Computed values

Q: What does HSE06 hybrid DFT give for the (100) surface of Zr2Si (I4/mmm) (5.8 Å film) (remark: doubtful: it includes the strain energy of another functional's geometry)?
A: The surface energy is 1.9 J/m2.

Q: What does HSEsol give for the (110) Mg2ScZn surface (P4mm) (17.8 Å film)?
A: The work function is 3.6 eV.